First-principles data

| crystal | system | theory | remark | ⁷¹Ga quadrupolar coupling constant C_Q [MHz] |
|---|---|---|---|---|
| amorphous InGaZnO4 of low density (5.24 g/cm³) | Ga atom (bonded to 4 O; 2.60 Å from the defect) at an O vacancy (charge +2; the missing O was bonded to 2 Ga and 2 Zn; nearest metals Zn at 1.8 Å, Zn at 2.5 Å, Ga at 2.5 Å, Ga at 2.6 Å and Zn at 3.5 Å) | HSE06 on r²SCAN geometries | such values missed their lab check; a learned potential made the glass; includes a lasting rearrangement of the glass | -11.8 |